WMoSe3Te [Pmc21]
functional: PET-MAD-S 1.6+D3(BJ) (machine-learned potential)
shear modulus (Hill average): 32.38 GPa
Young's modulus (Hill average): 78.13 GPa

half-Heusler MnCoSb
functional: DFT-PBE
lattice constant a: 5.828 Å
density: 7.905 g/cm³
mean distance to the nearest neighbour: 2.524 Å
shortest distance between two atoms: 2.524 Å
expt.: a = 5.9 Å (cubic fluorite-like)

Ta3NbN4O4 [Cm]
functional: vdW-DF-cx
volume: 13.5 Å³ per atom

Mg3ZnO4 (magnesium zinc oxide) [R-3m, no. 166], (11-20) surface plane, 4.5 Å film
functional: rigid-ion Morse (force field)
surface energy: 2.03 J/m²

Ba2HfZrO6 (barium hafnium zirconium oxide) [P4/mmm, no. 123], neutral O monovacancy (V_O) (next to 2 Hf), 30-atom cell, from the pure elements
functional: DFT-r2SCAN
remark: doubtful: it includes the strain energy of another functional's geometry
formation energy: 7.09 eV

Cs4Au6S5 (cesium gold sulfide) [P31m, no. 157], neutral Cs self-interstitial (Cs_i), 30-atom cell, from the pure elements
functional: DFT-PBE
formation energy: 0.96 eV

ZrTi2N3 (zirconium titanium nitride) [Immm, no. 71]
functional: vdW-DF-cx
remark: doubtful: it includes the strain energy of another functional's geometry
energy of mixing from ZrN and TiN in the Fm-3m structure: 56.97 meV/atom

TiSn3S7Se, neutral Se-on-S antisite (Se_S) (site 3 of 5) in a sheet, 36-atom cell
functional: SCAN
electron affinity: 5.97 eV

Ag-Cu-In compound AgCuIn4 [I422, no. 97]
functional: DFT-PBE
lowest optical phonon at the zone centre (negative if imaginary): 56.24 cm⁻¹

Bi4SSe5 [C2/m, no. 12]
functional: r2SCAN+D4
electron effective mass: 0.14 electron masses

SiGe5P6, 2D sheet
functional: DFT-PBEsol
remark: doubtful: it includes the strain energy of another functional's geometry
formation energy: 0.02 eV per atom

CoNi3O6 (cobalt nickel oxide) [R3, no. 146]
functional: DFT-HSE06
largest spin moment on one atom: 1.494 μB

SiGe [P2_1, no. 4]
functional: DFT-r2SCAN
volume: 19.5 Å³ per atom

Ni2GaAl [Fm-3m], Pb substituting for Al, 1 in 8
functional: DFT-r2SCAN
lattice constant a: 5.794 Å
mean distance from the doped site to its 8 nearest neighbours: 2.609 Å
change in volume per atom: 3.119 %

ilmenite-type MgSnO3 [R-3], Na substituting for Mg, 1 in 8
functional: DFT (LDA)
remark: doubtful: it includes the strain energy of another functional's geometry
substitution energy: 4.49 eV

ZrTiN2 (zirconium titanium nitride) [R-3m, no. 166], (11-20) surface plane, 6.3 Å film
functional: optB88-vdW
remark: doubtful
density of states within about 0.2 eV of the Fermi level: 0.538 states/eV per atom

GeSi3C3Sn [P3m1], Ga substituting for Ge, 1 in 4
functional: DFT-PBE
remark: doubtful
density of states within about 0.4 eV of the Fermi level: 0.133 states/eV per atom

(001)-oriented orthorhombic LaLuO3 surface, 8.7 Å film
functional: DFT-PBE
ionization energy: 5.20 eV

Ni2CdO4 [I41/a], Li substituting for Cd, 1 in 4
functional: DFT-HSE06
net spin moment of the cell: 7 μB
largest spin moment on one atom: 0.879 μB

(0001)-oriented hcp Ni surface, 16.1 Å film
functional: EAM (force field)
surface energy: 1.75 J/m²
expt.: Ni (Fm-3m): mean surface energy = 2.385 J/m² (high temperature, printed temperature unit doubtful)

stannite-type Cu2ZnSnS4, Ga on the Zn site (Ga_Zn), 1 in 4
functional: PBE+D3(BJ)
calculated widest gap near the Fermi level: 0.306 eV
calculated gap between filled and empty levels: 0.000 eV

ZnCd3O4 (zinc cadmium oxide) [Pm-3m, no. 221]
functional: DFT-r2SCAN
volume: 12.3 Å³ per atom

Fe2CoPt [Immm], (010) surface, 8.5 Å film
functional: DFT-PBE
work function: 5.05 eV

In3AsSb2 [P3m1, no. 156]
functional: SevenNet-l3i5 (machine-learned potential)
volume: 34.3 Å³ per atom

Na3LiS4 (sodium lithium sulfide) [P-6m2, no. 187], (11-20) surface plane, 6.5 Å film
functional: DFT-PBEsol
surface energy: 0.39 J/m²

ZnCl2 [R-3m]
functional: HSE06@PBE
calculated smallest direct gap: 5.775 eV

Sn4S3O5 [P1, no. 1]
functional: DFT-r2SCAN
remark: doubtful: it includes the strain energy of another functional's geometry
formation energy: -1.08 eV per atom

NbVMo2S8 (niobium vanadium molybdenum sulfide) [P-6m2, no. 187], neutral vanadium self-interstitial, 36-atom cell
functional: rVV10
largest shift of a host atom: 1.421 Å

Al4As2PSb [Cm, no. 8]
functional: GFN1-xTB (tight binding)
volume: 22.3 Å³ per atom

Rh-Co-Ru compound Rh3Co7Ru2 [P321, no. 150]
functional: SevenNet-0 (machine-learned potential)
shear modulus (Hill average): 49.76 GPa
Young's modulus (Hill average): 139.6 GPa
highest zone-centre vibration of the computed cell: 253.4 cm⁻¹
energy of mixing from RhCo3 and RhRu3 in the P-6m2 structure: 58.05 meV/atom
Poisson's ratio (Hill average): 0.403
longitudinal speed of sound in a polycrystal: 5.432 km/s

Ni2Ge [P63/mmc]
functional: DFT-PBE
formation energy: -0.28 eV per atom
expt.: Ni2Ge (Pnma): formation enthalpy = -26.3 kcal/mol, or -0.38 eV/atom (298 K)

(110)-oriented Li2GaPTe surface [P4/mmm, no. 123], 10.2 Å film
functional: DFT-PBEsol
work function: 4.60 eV